DFT results

r2SCAN+rVV10 run on clean TiN (100) facet, reaction Mo(CO)6 → Mo(CO)5* + CO* at a full inhibitor layer of 1-hexyne (bound by BuCCH → C6H9* + ½ H2; 5.6 per nm²), less one molecule per cell,, surface cell area 1.78 nm² (remark: not checked against measurements) finished: adsorbed-product state energy with respect to the isolated reactants = 0.06 eV
r2SCAN+rVV10 run on a-HfO2 (6.7 OH/nm²), reaction HfCl4 → HfCl3* + Cl* at a full inhibitor layer of butyl(dimethylamino)dimethylsilane (bound by SiMe2(nBu)(NMe2) + H* → SiC6H15* + C2H7N; 2.5 per nm²), surface cell area 1.19 nm² (remark: not checked against measurements; in the adsorbed product the ligand only bridges to the surface; one patch of a glass that a learned potential made; other bonds change too) finished: adsorbed-product state energy with respect to the isolated reactants = -1.56 eV
ωB97M-V//r2SCAN+rVV10 run on amorphous Al2O3 with 7.2 OH per nm², carrying the product of O-H* + MoOF4 → O-MoOF3* + HF, reaction MoOF3* + H2 → MoHOF2* + HF, surface cell area 1.11 nm² (remark: not checked against measurements; one patch of a glass that a learned potential made; the slab has a lower form) finished: adsorbed-product state energy with respect to the isolated reactants = 1.03 eV, net reaction energy with reactants and products at infinite separation = 1.13 eV, energy of desorption of the volatile product = 0.11 eV
HSE06-D3(BJ)//r2SCAN+rVV10 run on β-Si3N4(0001) with 6.0 OH and 6.0 NH per nm², carrying the product of O-H* + RuCpEt(CO)2 → O-Ru(C5H5)(CO)2* + C2H6, reaction Ru(C5H5)(CO)2* + H2 → RuH(CO)2* + CpH, surface cell area 1.50 nm² (remark: not checked against measurements; the slab has a lower form) finished: adsorbed-product state energy with respect to the isolated reactants = 0.24 eV, net reaction energy with reactants and products at infinite separation = 1.48 eV, annealed-surface reaction energy, separated reactants to separated products = 1.16 eV, energy of desorption of the volatile product = 1.24 eV